PtPdNiTa (space group I-4m2, tetragonal) by DFT-r2SCAN -> ħω_p (intraband, unscreened) 4.24 eV, minimum unscreened plasma energy over polarizations 4.07 eV, first (lowest) plasmon energy 20.81 eV, interband threshold energy E<sub>ib</sub> 0.47 eV, opaque-surface solar absorptance α<sub>sol</sub> 46 %, fraction of daylight transmitted by a 10-nm-thick film 13 %